DFT results

Sc₃Zr₅N₈ (space group R3̄m) by r²SCAN → formation energy from the elements -2.06 eV atom⁻¹
LiYF₄ (space group I4₁/a) by r²SCAN → r2SCAN electronic dielectric constant 2.24
ScInO3 (space group R-3) by r²SCAN → average volume per atom 12.2 Å3/atom
cubic Mg₃N₂ by r²SCAN → average volume per atom 12.2 Å3/atom
π-GdBO₃ (space group C2/c) by r²SCAN → calculated bandgap 4.89 eV
BaGa₂SiS₆ (space group P1), temperature: 300, grain: 20 by GGA-PBEsol → c-axis lattice thermal conductivity at 300 K (BTE, PBEsol) 0.96 W/m·K
ZnTeO₄ (space group P2/c) by strained cells' levels (r2SCAN, without spin-orbit coupling) → electron deformation potential 6.6 eV
Ce₅Si₃ (space group P6₃/mcm) by r²SCAN → formation energy from the elements -0.61 eV atom⁻¹